When a neutral Ba vacancy (site 2 of 2) in Ba2BiNbO6 (space group R3) (30-atom cell, from the pure elements) is calculated with SCAN+rVV10 (remark: doubtful: it includes the strain energy of another functional's geometry), the energy of formation is 7.25 eV.
When a neutral Sn-site vacancy in ordered YCuGe0.5Sn0.5 (space group P3m1, No. 156) (24-atom cell, from the pure elements) is calculated with LDA (remark: doubtful: it includes the strain energy of another functional's geometry), the energy of formation is 3.51 eV.